Calculated properties

Formula; Case; Functional; Remark; Result
breaking of the P–O linkage by H₃PO₄ in water for phosphosilicate glass modeled as the PO(OH)₂-OSi(OH)₃ cluster; 3 extra explicit H2O, [etchant] = 1 M, direct route, no adduct; ωB97M-V/SMD//B3LYP-D4; this method missed its lab check; "Gibbs energy barrier at 25 °C (largest rise from the reactants or any minimum reached first) 152.9 kJ/mol; log10 of the Eyring rate per bond in s⁻¹ (25 °C, 1 mol/L of etchant) -14.0; log10 of the second-order Eyring rate constant per bond in L mol⁻¹ s⁻¹ (25 °C, dilute limit) -12.6"
NbF₃ adsorbed on the Si-terminated NbSi₂(10-12) surface; -; rev-vdW-DF2; "this method missed its lab check on binding energies; the surface itself rearranges; some starts fell apart, so it may be short-lived"; "harmonic free energy of adsorption at 10 Pa (200 °C) -1.98 eV; harmonic free energy of adsorption at 10 Pa (300 °C) -1.68 eV; harmonic free energy of adsorption at 10 Pa (400 °C) -1.38 eV"